| compound | system | theory | remark | result |
|---|---|---|---|---|
| Hf-O bond breaking by HCl(aq) in HfO2 modeled as a Hf(OH)F2-OHf(OH)3 cluster | extra explicit H2O: 3, etchant: 1 mol/L, preassociated, pathway: metal binds incoming ligand first | ωB97M-V/SMD//B3LYP-D4 | this method missed its lab check; includes the metal's uptake of water; the metal may hold too few waters; forms with a further bridge, which can be much lower, were left out | electronic energy change on forming the reactant complex from the isolated reactants -201.0 kJ mol⁻¹; TS1 electronic energy relative to the free reactants (Hf-Cl bond forms) -178.9 kJ mol⁻¹; electronic energy, with respect to the isolated reactants, of the intermediate with the bond unbroken and a new group other than H2O bound to the metal centre -226.7 kJ mol⁻¹; TS2 electronic energy (Hf-O bond breaks, vs. free reactants) -157.1 kJ mol⁻¹; electronic energy of the post-reactive complex measured from the reactants at infinite separation -178.3 kJ mol⁻¹ |
| aqueous-phase reaction of F⁻ with Si(SiH3)F2-SiH3 (Si cluster model) that breaks the Si-Si bond | etchant at 1 mol/L, no additional explicit waters, associative path | ωB97M-V/SMD//B3LYP-D4 | this method missed its lab check; with so few waters the separated reactants lie too high, so the etchant seems too reactive | electronic energy change on forming the reactant complex from the isolated reactants -3.5 kJ mol⁻¹; Eel(adduct intermediate) − Eel(separated reactants) -123.4 kJ mol⁻¹; electronic energy of the post-reactive complex measured from the reactants at infinite separation -52.9 kJ mol⁻¹ |
| cleavage of the Si–C bond in SiF3-CH2CH2SiH3 (model cluster for SiC or SiCO) by aqueous F⁻ | microsolvated by 3 extra waters, 1 mol/L etchant, associative route | ωB97M-V/SMD//B3LYP-D4 | this method missed its lab check | electronic energy change on forming the reactant complex from the isolated reactants -24.9 kJ mol⁻¹; electronic energy of the first transition state relative to the separated reactants (Si-F forms and Si-O forms) 21.2 kJ/mol; Eel(adduct intermediate) − Eel(separated reactants) -62.2 kJ mol⁻¹; electronic energy of TS2 (Si-C bond cleavage and H transfer) relative to the separated reactants 50.1 kJ mol⁻¹; electronic energy of the post-reactive complex measured from the reactants at infinite separation -184.3 kJ mol⁻¹ |
| the aqueous cleavage of the Si-O bond of Si(NH2)(OH)2-OSiH3 (a cluster model of silicon oxynitride) by H2F3⁻ | 3 further explicit waters, etchant at 1 mol/L, associative path | ωB97M-V/SMD//B3LYP-D4 | this method missed its lab check | electronic energy change on forming the reactant complex from the isolated reactants -79.0 kJ mol⁻¹; TS1 electronic energy relative to the free reactants (Si-F bond forms) -65.1 kJ mol⁻¹; electronic energy ΔE of the first intermediate (an adduct) with the separated reactants as zero -125.0 kJ mol⁻¹; Eel(TS2) − Eel(separated reactants) for Si-F bond formation and H transfer -85.9 kJ mol⁻¹; Eel(INT2, adduct) − Eel(separated reactants) -111.9 kJ mol⁻¹; electronic energy of TS3 (H transfer) relative to the separated reactants -109.5 kJ mol⁻¹ |
| aqueous-phase Si–N bond cleavage by H2O in the silicon nitride model cluster Si(NH2)2(OH)-NHSiH3 | microsolvated by 6 additional waters, in pure water, associative channel | ωB97M-V/SMD//B3LYP-D4 | this method missed its lab check | electronic energy change on forming the reactant complex from the isolated reactants -47.6 kJ mol⁻¹; TS1 electronic energy relative to the free reactants (Si-O bond forms) -19.5 kJ mol⁻¹; electronic energy ΔE of the first intermediate (an adduct) with the separated reactants as zero -29.1 kJ mol⁻¹; ΔE(TS2, H transfer) relative to separated reactants -15.8 kJ mol⁻¹; Eel(INT2, adduct) − Eel(separated reactants) -20.0 kJ mol⁻¹; E(TS3) − E(separated reactants) for the step with 2 H transfers -16.8 kJ mol⁻¹ |
| reaction of the HF2⁻ anion with Si(OH)3–Ge(SiH3)3 (model compound for SiGe) that cleaves the Si–Ge linkage in water | microsolvated by 3 extra waters, 1 mol/L etchant, associative route | ωB97M-V/SMD//B3LYP-D4 | this method missed its lab check | electronic energy change on forming the reactant complex from the isolated reactants -59.2 kJ mol⁻¹; electronic energy ΔE of transition state 1 (hydrogen transfer and Si–F bond formation) referenced to the free reactants -22.0 kJ mol⁻¹; electronic energy ΔE of the first intermediate (an adduct) with the separated reactants as zero -50.0 kJ mol⁻¹; TS2 electronic energy (Si-Ge bond breaks, vs. free reactants) -45.4 kJ mol⁻¹; ΔEel(separated reactants → IM2, bond broken and new group on the central atom) -83.3 kJ mol⁻¹; electronic energy of TS3 (H transfer) relative to the separated reactants -43.9 kJ mol⁻¹ |
| Si-Si bond cleavage by aqueous HF in the SiF3-Si(SiH3)(GeH3)2 cluster model of SiGe | microsolvated by 3 extra waters, 1 mol/L etchant, associative route | ωB97M-V/SMD//B3LYP-D4 | this method missed its lab check | electronic energy change on forming the reactant complex from the isolated reactants -29.8 kJ mol⁻¹; electronic energy ΔE of transition state 1 (hydrogen transfer and Si–F bond formation) referenced to the free reactants -25.7 kJ mol⁻¹; electronic energy ΔE of the first intermediate (an adduct) with the separated reactants as zero -59.7 kJ mol⁻¹; electronic energy of TS2 (Si–Si bond cleavage) relative to separated reactants 30.3 kJ mol⁻¹; ΔEel(separated reactants → IM2, bond broken and new group on the central atom) 17.8 kJ mol⁻¹; relative electronic energy of the third saddle point, Si-O bond forming and one H transfer, referenced to the infinitely separated reactants 21.6 kJ mol⁻¹ |
| the aqueous cleavage of the Ge-N bond of GeF3-NH2 (a cluster model of the oxidised surface of a nitride of Ge) by HF2⁻ | 3 further explicit waters, etchant at 1 mol/L, associative path | ωB97M-V/SMD//B3LYP-D4 | this method missed its lab check | electronic energy change on forming the reactant complex from the isolated reactants -29.7 kJ mol⁻¹; electronic energy ΔE of the first intermediate (an adduct) with the separated reactants as zero -81.1 kJ mol⁻¹; electronic energy ΔE of the second TS (transfer of 2 H) measured from the separated reactants -71.0 kJ mol⁻¹; Eel(INT2, adduct) − Eel(separated reactants) -89.3 kJ mol⁻¹; E(TS3) − E(separated reactants) for the step with 3 H transfers -77.0 kJ mol⁻¹; ΔE_elec of the adduct intermediate Int3 vs. separated reactants -119.5 kJ mol⁻¹ |
| oxidation of edge-site Si(OH)-H at its Si-H bond on a Si₁₀ cage cluster capped with H (a model of the silicon (100) surface) by H2O2 in the presence of NH3 in water | multi-step oxidation pathway, 3 extra explicit waters, 1 mol L⁻¹ pre-associated etchant | ωB97M-V/SMD//B3LYP-D4 | this method missed its lab check | electronic energy change on forming the reactant complex from the isolated reactants -55.2 kJ mol⁻¹; electronic energy ΔE of transition state 1 (hydrogen transfer and Si–O bond formation) referenced to the free reactants -20.0 kJ mol⁻¹; Eel(adduct intermediate) − Eel(separated reactants) -44.7 kJ mol⁻¹; electronic energy of the post-reactive complex measured from the reactants at infinite separation -490.6 kJ mol⁻¹ |
| aqueous-phase silicon–nitrogen bond hydrolysis assisted by H3PO4 in silicon nitride modeled as the Si(OH)3-NHSiF3 cluster | microsolvated by 3 extra waters, 1 mol/L etchant, associative route | ωB97M-V/SMD//B3LYP-D4 | this method missed its lab check | electronic energy change on forming the reactant complex from the isolated reactants -49.2 kJ mol⁻¹; electronic energy ΔE of transition state 1 (hydrogen transfer and Si–O bond formation) referenced to the free reactants 7.0 kJ mol⁻¹; electronic energy ΔE of the first intermediate (an adduct) with the separated reactants as zero -22.5 kJ mol⁻¹; ΔE(TS2, H transfer) relative to separated reactants -20.5 kJ mol⁻¹; Eel(INT2, adduct) − Eel(separated reactants) -27.8 kJ mol⁻¹; electronic energy of TS3 (Si-N bond cleavage) relative to the separated reactants -23.2 kJ mol⁻¹ |
| the aqueous cleavage of the Al-O bond of AlF2(H2O)-OAl(OH)2(H2O) (a cluster model of Al2O3) by HF | 3 further explicit waters, etchant at 1 mol/L, a path on which the metal first binds the new group | ωB97M-V/SMD//B3LYP-D4 | this method missed its lab check; includes the metal's uptake of water; the metal may hold too few waters; forms with a further bridge, which can be much lower, were left out | electronic energy change on forming the reactant complex from the isolated reactants -108.4 kJ mol⁻¹; TS1 electronic energy relative to the free reactants (Al-F bond forms) -82.1 kJ mol⁻¹; electronic energy, with respect to the isolated reactants, of the intermediate with the bond unbroken and a new group other than H2O bound to the metal centre -144.5 kJ mol⁻¹; TS2 electronic energy (Al-O bond breaks, vs. free reactants) -96.1 kJ mol⁻¹; electronic energy of the post-reactive complex measured from the reactants at infinite separation -123.7 kJ mol⁻¹ |
| aqueous oxidation of the Si-Si bond of Si(OH)3-SiH2CH3 (a cluster model of carbon-doped silicon) by H2O2 | stepwise oxidation mechanism, 3 additional explicit waters, etchant concentration 1 mol/L | ωB97M-V/SMD//B3LYP-D4 | this method missed its lab check | electronic energy change on forming the reactant complex from the isolated reactants -46.3 kJ mol⁻¹; E_elec rel. to isolated reactants (TS1, Si-O formation, 3 × H transfer) 36.4 kJ mol⁻¹; Eel(adduct intermediate) − Eel(separated reactants) -5.5 kJ mol⁻¹; TS2 electronic energy relative to separated reactants (Si-O forms, Si-Si breaks, O-O breaks, H transfer) 45.1 kJ mol⁻¹; electronic energy of the post-reactive complex measured from the reactants at infinite separation -613.7 kJ mol⁻¹ |
| cleavage of the Si–C bond in Si(OSiH3)(OH)2-CH3, a molecular model of low-k organosilicate glass, by aqueous HF + H3O⁺ | 3 additional explicit water molecules, 1 M preassociated etchant, associative pathway | ωB97M-V/SMD//B3LYP-D4 | this method missed its lab check | electronic energy change on forming the reactant complex from the isolated reactants -39.6 kJ mol⁻¹; electronic energy ΔE of transition state 1 (hydrogen transfer and Si–F bond formation) referenced to the free reactants -0.7 kJ mol⁻¹; Eel(adduct intermediate) − Eel(separated reactants) -52.5 kJ mol⁻¹; ΔE‡_elec (separated reactants → TS2, Si–C bond rupture, 2 × H transfer) 91.5 kJ mol⁻¹; electronic energy of the post-reactive complex measured from the reactants at infinite separation -147.8 kJ mol⁻¹ |
| the aqueous cleavage of the Si-N bond of Si(NH2)2-NH in the ring Si(NH2)2NH(SiH2NH)3 (a cluster model of silicon nitride) by OH⁻ | 3 further explicit waters, etchant at 1 mol/L, associative path | ωB97M-V/SMD//B3LYP-D4 | this method missed its lab check | electronic energy change on forming the reactant complex from the isolated reactants -42.4 kJ mol⁻¹; TS1 electronic energy relative to the free reactants (Si-O bond forms) -15.2 kJ mol⁻¹; Eel(adduct intermediate) − Eel(separated reactants) -68.9 kJ mol⁻¹; electronic energy of TS2 (Si-N bond cleavage and H transfer) relative to the separated reactants 1.2 kJ mol⁻¹; electronic energy of the post-reactive complex measured from the reactants at infinite separation -101.0 kJ mol⁻¹ |
| reaction of the OH⁻ anion with Zr(OH)3–OZr(OH)3 (model compound for ZrO2) that cleaves the Zr–O linkage in water | 1 M etchant, no further explicit water, hydrolysis | ωB97M-V/SMD//B3LYP-D4 | this method missed its lab check; includes the metal's uptake of water; the metal may hold too few waters; with so few waters the separated reactants lie too high, so the etchant seems too reactive; forms with a further bridge, which can be much lower, were left out | electronic energy change on forming the reactant complex from the isolated reactants -132.1 kJ mol⁻¹; electronic barrier to Zr–O bond scission measured from the separated reactants -61.2 kJ mol⁻¹; electronic energy of the post-reactive complex measured from the reactants at infinite separation -61.4 kJ mol⁻¹ |
| wet-etch step in which aqueous F⁻ together with NH4⁺ breaks the Si-Ge bond of SiH2(GeH3)-GeH3 (cluster model for SiGe) | 3 additional explicit water molecules, 1 M preassociated etchant, associative pathway | ωB97M-V/SMD//B3LYP-D4 | this method missed its lab check | electronic energy change on forming the reactant complex from the isolated reactants -27.0 kJ mol⁻¹; TS1 electronic energy relative to the free reactants (Si-F bond forms) 8.7 kJ mol⁻¹; electronic energy ΔE of the first intermediate (an adduct) with the separated reactants as zero -11.9 kJ mol⁻¹; ΔEel(separated reactants → IM2, bond broken and new group on the central atom) 12.7 kJ mol⁻¹; ΔE(INT3) from separated reactants, cleaved bond and new group on the center 12.8 kJ mol⁻¹; ΔE_elec(separated reactants → TS4, H transfer) 38.4 kJ mol⁻¹ |
| aqueous cleavage of the Si-O bond of the silicon oxynitride cluster model Si(NH2)3-OSiH3 by two HF | 3 additional explicit water molecules, 1 M preassociated etchant, associative pathway | ωB97M-V/SMD//B3LYP-D4 | this method missed its lab check | electronic energy change on forming the reactant complex from the isolated reactants -71.8 kJ mol⁻¹; electronic energy ΔE of transition state 1 (hydrogen transfer and Si–F bond formation) referenced to the free reactants -63.4 kJ mol⁻¹; electronic energy ΔE of the first intermediate (an adduct) with the separated reactants as zero -124.4 kJ mol⁻¹; ΔE(TS2, H transfer) relative to separated reactants -116.9 kJ mol⁻¹; Eel(INT2, adduct) − Eel(separated reactants) -155.5 kJ mol⁻¹; Eel(TS3, Si–F forming) − Eel(separated reactants) -130.1 kJ mol⁻¹ |
| Si–O bond cleavage by H3PO4 in the low-k organosilicate cluster model Si(CH3)(OH)2-OSiH3 in aqueous solution | microsolvated by 4 extra waters, 1 mol/L etchant, associative route | ωB97M-V/SMD//B3LYP-D4 | this method missed its lab check | electronic energy change on forming the reactant complex from the isolated reactants -48.2 kJ mol⁻¹; TS1 electronic energy relative to the free reactants (Si-O bond forms) 0.0 kJ mol⁻¹; Eel(adduct intermediate) − Eel(separated reactants) -7.2 kJ mol⁻¹; electronic energy of TS2 (Si-O bond cleavage and H transfer) relative to the separated reactants 17.3 kJ mol⁻¹; electronic energy of the post-reactive complex measured from the reactants at infinite separation -38.3 kJ mol⁻¹ |
| Ge–Ge bond scission by HF2⁻ in water for the germanium model cluster GeH2(GeH3)–GeH3 | with 1 more explicit water and 1 M etchant, direct path bypassing any adduct | ωB97M-V/SMD//B3LYP-D4 | this method missed its lab check; with so few waters the separated reactants lie too high, so the etchant seems too reactive | electronic energy change on forming the reactant complex from the isolated reactants -15.8 kJ mol⁻¹; electronic energy of the transition state relative to the separated reactants (2 Ge-F bonds form, Ge-Ge breaks and H transfer) 100.1 kJ/mol; electronic energy of the post-reactive complex measured from the reactants at infinite separation -11.4 kJ mol⁻¹ |
| Si–N bond cleavage by H3PO4 together with H3O⁺ in the silicon nitride cluster model Si(NHSiH3)(OH)2-NHSiH3 in aqueous solution | 3 additional explicit water molecules, 1 M preassociated etchant, associative pathway | ωB97M-V/SMD//B3LYP-D4 | this method missed its lab check | electronic energy change on forming the reactant complex from the isolated reactants -58.2 kJ mol⁻¹; TS1 electronic energy relative to the free reactants (Si-O bond forms) -62.3 kJ mol⁻¹; electronic energy ΔE of the first intermediate (an adduct) with the separated reactants as zero -97.8 kJ mol⁻¹; Eel(INT2, adduct) − Eel(separated reactants) -89.3 kJ mol⁻¹; TS2 electronic energy (Si-N bond breaks, vs. free reactants) -71.3 kJ mol⁻¹; electronic energy of the post-reactive complex measured from the reactants at infinite separation -117.7 kJ mol⁻¹ |
| the aqueous cleavage of the Si-Si bond of Si(OH)F-Si on an edge of a ten-atom cage cut from silicon and capped with H, as on a (100) face (a cluster model of silicon) by HF2⁻ with NH4⁺ | 3 further explicit waters, etchant at 1 mol/L, its parts already together, associative path | ωB97M-V/SMD//B3LYP-D4 | this method missed its lab check | electronic energy change on forming the reactant complex from the isolated reactants -40.4 kJ mol⁻¹; E_elec rel. to isolated reactants (TS1, Si-F formation, 2 × H transfer) -32.3 kJ mol⁻¹; electronic energy ΔE of the first intermediate (an adduct) with the separated reactants as zero -56.8 kJ mol⁻¹; electronic energy of TS2 (Si–Si bond cleavage) relative to separated reactants -19.7 kJ mol⁻¹; ΔEel(separated reactants → IM2, bond broken and new group on the central atom) -25.2 kJ mol⁻¹; E(TS3) − E(separated reactants) for the step with 2 H transfers -15.4 kJ mol⁻¹ |
| the aqueous cleavage of the Sn-N bond of Sn(OH)3-NHSn(OH)3 (a cluster model of the oxidised surface of a nitride of Sn) by H3PO4 | 3 further explicit waters, etchant at 1 mol/L, a path on which the metal first binds the new group | ωB97M-V/SMD//B3LYP-D4 | this method missed its lab check; includes the metal's uptake of water; the metal may hold too few waters; forms with a further bridge, which can be much lower, were left out | electronic energy change on forming the reactant complex from the isolated reactants -195.0 kJ mol⁻¹; electronic energy ΔE of transition state 1 (hydrogen transfer and Sn–O bond formation) referenced to the free reactants -186.7 kJ mol⁻¹; electronic energy of the post-reactive complex measured from the reactants at infinite separation -241.6 kJ mol⁻¹ |
| the aqueous cleavage of the Ge-O bond of Ge(GeH3)(OH)2-OGeH3 (a cluster model of germanium's native oxide) by water | 3 further explicit waters, in pure water, associative path | ωB97M-V/SMD//B3LYP-D4 | this method missed its lab check | electronic energy change on forming the reactant complex from the isolated reactants -43.2 kJ mol⁻¹; E_elec rel. to isolated reactants (TS1, Ge-O formation, 2 × H transfer) 35.7 kJ mol⁻¹; Eel(adduct intermediate) − Eel(separated reactants) -12.9 kJ mol⁻¹; TS2 electronic energy (Ge-O bond breaks, vs. free reactants) -11.7 kJ mol⁻¹; electronic energy of the post-reactive complex measured from the reactants at infinite separation -31.7 kJ mol⁻¹ |
| H3PO4-induced splitting of the Si–N bond in a water-solvated silicon nitride cluster (SiF3-N(SiH3)2) | etchant at 1 mol/L, no additional explicit waters, associative path | ωB97M-V/SMD//B3LYP-D4 | this method missed its lab check | electronic energy change on forming the reactant complex from the isolated reactants -25.0 kJ mol⁻¹; TS1 electronic energy relative to the free reactants (Si-O bond forms) -28.0 kJ mol⁻¹; electronic energy ΔE of the first intermediate (an adduct) with the separated reactants as zero -37.4 kJ mol⁻¹; ΔE(TS2, H transfer) relative to separated reactants -5.5 kJ mol⁻¹; Eel(INT2, adduct) − Eel(separated reactants) -50.5 kJ mol⁻¹; electronic energy of TS3 (Si-N bond cleavage) relative to the separated reactants -30.8 kJ mol⁻¹ |
| the aqueous cleavage of the Si-O bond of Si(OH)3-OAs(OH)2 (a cluster model of arsenic-doped oxide) by HO2⁻ (keeping its O-O bond) | 3 further explicit waters, etchant at 1 mol/L, associative path | ωB97M-V/SMD//B3LYP-D4 | this method missed its lab check | electronic energy change on forming the reactant complex from the isolated reactants -89.6 kJ mol⁻¹; TS1 electronic energy relative to the free reactants (Si-O bond forms) -53.2 kJ mol⁻¹; Eel(adduct intermediate) − Eel(separated reactants) -71.5 kJ mol⁻¹; TS2 electronic energy (Si-O bond breaks, vs. free reactants) -38.8 kJ mol⁻¹; electronic energy of the post-reactive complex measured from the reactants at infinite separation -68.2 kJ mol⁻¹ |
| aqueous oxidation of the Si-Sb bond of SiF3-SbH2 (a cluster model of antimony-doped silicon) by peracetic acid | stepwise oxidation mechanism, 3 additional explicit waters, etchant concentration 1 mol/L | ωB97M-V/SMD//B3LYP-D4 | this method missed its lab check | electronic energy change on forming the reactant complex from the isolated reactants -25.8 kJ mol⁻¹; electronic energy ΔE of transition state 1 (hydrogen transfer and Si–O bond formation) referenced to the free reactants -10.8 kJ mol⁻¹; Eel(adduct intermediate) − Eel(separated reactants) -32.1 kJ mol⁻¹; electronic energy of the second transition state relative to the separated reactants (Si-O forms, Sb-O forms, Si-Sb breaks, O-O breaks and H transfer) -9.0 kJ/mol; electronic energy of the post-reactive complex measured from the reactants at infinite separation -487.8 kJ mol⁻¹ |
| aqueous Ge–H oxidation of germanium, modeled as a GeH(GeH3)(OH)-H cluster, with H2O2 as the oxidant | stepwise oxidation mechanism, 3 additional explicit waters, etchant concentration 1 mol/L | ωB97M-V/SMD//B3LYP-D4 | this method missed its lab check | electronic energy change on forming the reactant complex from the isolated reactants -36.3 kJ mol⁻¹; E_elec rel. to isolated reactants (TS1, Ge-O formation, 2 × H transfer) 44.4 kJ mol⁻¹; Eel(adduct intermediate) − Eel(separated reactants) 44.1 kJ mol⁻¹; ΔEel of the second saddle point vs. separated reactants, H-O forms, Ge-H breaks and O-O breaks 107.5 kJ mol⁻¹; electronic energy of the post-reactive complex measured from the reactants at infinite separation -424.3 kJ mol⁻¹ |
| Zn-S bond breaking by HF(aq) in ZnS modeled as a Zn(OH)(H2O)2-SH cluster | 3 added explicit waters, c(etchant) = 1 mol/L, via initial addition of the new group to the metal | ωB97M-V/SMD//B3LYP-D4 | this method missed its lab check; includes the metal's uptake of water; the metal may hold too few waters | electronic energy change on forming the reactant complex from the isolated reactants -109.5 kJ mol⁻¹; TS1 electronic energy relative to the free reactants (Zn-F bond forms) -81.8 kJ mol⁻¹; electronic energy, with respect to the isolated reactants, of the intermediate with the bond unbroken and a new group other than H2O bound to the metal centre -110.2 kJ mol⁻¹; TS2 electronic energy (Zn-S bond breaks, vs. free reactants) -48.3 kJ mol⁻¹; electronic energy of the post-reactive complex measured from the reactants at infinite separation -54.6 kJ mol⁻¹ |
| Si(CH2OH)(OH)2-OSiH3 cluster (modelling a low-k film or a silane monolayer) undergoing H3O⁺-assisted hydrolysis of its Si-O bond in water | microsolvated by 3 extra waters, 1 mol/L etchant, associative route | ωB97M-V/SMD//B3LYP-D4 | this method missed its lab check; probably too high, as the hydronium must stay beside the bond | electronic energy change on forming the reactant complex from the isolated reactants -49.9 kJ mol⁻¹; E_elec rel. to isolated reactants (TS1, Si-O formation, 2 × H transfer) 7.9 kJ mol⁻¹; Eel(adduct intermediate) − Eel(separated reactants) 6.3 kJ mol⁻¹; electronic energy of TS2 (Si-O bond cleavage and H transfer) relative to the separated reactants 14.9 kJ mol⁻¹; electronic energy of the post-reactive complex measured from the reactants at infinite separation -28.2 kJ mol⁻¹ |
| aqueous-phase Si–Cl bond cleavage by H2O in a Si(SiH3)3–Cl cluster representing silicon after halogen etching | adduct-free direct route in pure H₂O, 6 explicit waters in addition to the reactants | ωB97M-V/SMD//B3LYP-D4 | this method missed its lab check | electronic energy change on forming the reactant complex from the isolated reactants -32.5 kJ mol⁻¹; electronic energy of the transition state in which Si-O forms, Si-Cl breaks and one H is transferred, measured from the separated reactants -17.8 kJ mol⁻¹; electronic energy of the post-reactive complex measured from the reactants at infinite separation -51.1 kJ mol⁻¹ |
| the aqueous cleavage of the Si-O bond of Si(OH)3-OAs(OH)2 (a cluster model of arsenic-doped oxide) by F⁻ with NH4⁺ | 3 further explicit waters, etchant at 1 mol/L, its parts already together, associative path | ωB97M-V/SMD//B3LYP-D4 | this method missed its lab check | electronic energy change on forming the reactant complex from the isolated reactants -69.8 kJ mol⁻¹; TS1 electronic energy relative to the free reactants (Si-F bond forms) -44.5 kJ mol⁻¹; Eel(adduct intermediate) − Eel(separated reactants) -61.1 kJ mol⁻¹; TS2 electronic energy (Si-O bond breaks, vs. free reactants) -29.6 kJ mol⁻¹; electronic energy of the post-reactive complex measured from the reactants at infinite separation -38.1 kJ mol⁻¹ |
| H3O⁺-mediated Si–N hydrolysis in the SiN_x cluster model Si(OH)3-NHSiH3 in aqueous acid | etchant at 1 mol/L, no additional explicit waters, associative path | ωB97M-V/SMD//B3LYP-D4 | this method missed its lab check; with so few waters the separated reactants lie too high, so the etchant seems too reactive | electronic energy change on forming the reactant complex from the isolated reactants -69.2 kJ mol⁻¹; Eel(adduct intermediate) − Eel(separated reactants) -79.2 kJ mol⁻¹; TS2 electronic energy (Si-N bond breaks, vs. free reactants) -15.8 kJ mol⁻¹; electronic energy of the post-reactive complex measured from the reactants at infinite separation -132.6 kJ mol⁻¹ |